Formula & Symmetry & Method & Result & measured \\
\hline
Cu1 Fe1 Mn1 Te3 & Cc, #9 & DFT-r2SCAN & ρ$_{calc}$ 5.50 g/cm3; E$_{compound}$ − E$_{competing}$ phases 83 meV atom⁻¹; E$_{coh}$ 3.32 eV atom⁻¹ & - \\
BaCl2 & P-62m & r²SCAN+rVV10 & ρ$_{calc}$ 4.00 g/cm3; E$_{compound}$ − E$_{competing}$ phases -2890 meV atom⁻¹; E$_{coh}$ 4.64 eV atom⁻¹ & BaCl2 (Pnma): cohesive energy 312.1 kcal/mol (298 K); BaCl2 (α, Pnma): density 3.86 g/cm³ \\
Ca1 Cu1 Sn1 & Pnma, #62 & DFT-PBE & ρ$_{calc}$ 5.47 g/cm3; E$_{compound}$ − E$_{competing}$ phases -24 meV atom⁻¹; E$_{coh}$ 3.33 eV atom⁻¹; density of states at the Fermi level 0.47 per eV per atom & - \\
As2 Lu1 U1 & R$\bar{3}$m, #166 & DFT-r2SCAN & ρ$_{calc}$ 9.69 g/cm3; E$_{compound}$ − E$_{competing}$ phases -5 meV atom⁻¹; E$_{coh}$ 5.34 eV atom⁻¹; density of states at the Fermi level 0.26 per eV per atom & - \\